W3Ta2Hf (space group P-3m1, No. 164), on the lattice of TiTa2W3
functional: PBEsol
phonon-induced electrical resistivity parallel to the basal plane at 300 K: 12.80 uOhm cm
ρph(300 K) along c: 14.46 uOhm cm
λ: 0.597
electron mean free path at 300 K: 5.761 nm

TiWAl (space group I4mm)
functional: PBEsol
remark: doubtful
phonon-induced electrical resistivity parallel to the basal plane at 300 K: 67.46 uOhm cm
ρph(300 K) along c: 202.7 uOhm cm
λ: 0.931
electron mean free path at 300 K: 1.439 nm

Pt2InTe3 (space group P-3m1, No. 164)
functional: r2SCAN
phonon-induced electrical resistivity parallel to the basal plane at 300 K: 18.91 uOhm cm
ρph(300 K) along c: 25.30 uOhm cm
λ: 0.573
electron mean free path at 300 K: 7.017 nm

Sc2AsTe (space group P6_3/mmc, No. 194)
functional: r2SCAN
phonon-induced electrical resistivity parallel to the basal plane at 300 K: 18.25 uOhm cm
ρph(300 K) along c: 174.4 uOhm cm
λ: 0.209
electron mean free path at 300 K: 7.631 nm

RuIr (space group P-6m2)
functional: r2SCAN
phonon-induced electrical resistivity parallel to the basal plane at 300 K: 8.923 uOhm cm
ρph(300 K) along c: 8.282 uOhm cm
λ: 0.473
electron mean free path at 300 K: 6.520 nm

AgAl2BaSi (space group I4mm, No. 107)
functional: r2SCAN
phonon-induced electrical resistivity parallel to the basal plane at 300 K: 16.55 uOhm cm
ρph(300 K) along c: 165.1 uOhm cm
λ: 0.279
electron mean free path at 300 K: 11.96 nm

Cu3Pd (space group P6_3/mmc, No. 194)
functional: PBEsol
phonon-induced electrical resistivity parallel to the basal plane at 300 K: 3.129 uOhm cm
ρph(300 K) along c: 2.954 uOhm cm
λ: 0.120
electron mean free path at 300 K: 29.79 nm

Mo3NbTa2 (space group P4/mmm, No. 123)
functional: r2SCAN
phonon-induced electrical resistivity parallel to the basal plane at 300 K: 4.668 uOhm cm
ρph(300 K) along c: 5.799 uOhm cm
λ: 0.274
electron mean free path at 300 K: 15.10 nm

LiAuSrSi2 (space group I-4m2, No. 119)
functional: r2SCAN
phonon-induced electrical resistivity parallel to the basal plane at 300 K: 20.11 uOhm cm
ρph(300 K) along c: 13.51 uOhm cm
λ: 0.341
electron mean free path at 300 K: 9.572 nm

Ti6Si2P (space group P-62m), on the lattice of Ti6Ga2P
functional: r2SCAN
phonon-induced electrical resistivity parallel to the basal plane at 300 K: 75.76 uOhm cm
ρph(300 K) along c: 16.24 uOhm cm
λ: 0.182
electron mean free path at 300 K: 8.581 nm

NbHf3C4 (space group P4/mmm, No. 123)
functional: r2SCAN
phonon-induced electrical resistivity parallel to the basal plane at 300 K: 23.82 uOhm cm
ρph(300 K) along c: 16.78 uOhm cm
λ: 0.518
electron mean free path at 300 K: 8.282 nm

MoAs (space group P-6m2), -1% uniaxial strain along [0001]
functional: PBEsol
phonon-induced electrical resistivity parallel to the basal plane at 300 K: 14.74 uOhm cm
ρph(300 K) along c: 10.86 uOhm cm
λ: 0.253
electron mean free path at 300 K: 9.499 nm